DFT results

CoRuAg3Cu3 [P2/m] by HSE (remark: doubtful: it includes the strain energy of another functional's geometry) → energy of mixing ΔE_mix (reference states: Co₂Ag₃Cu₃ and Ru₂Ag₃Cu₃, both in space group R-3m) -28.79 meV atom⁻¹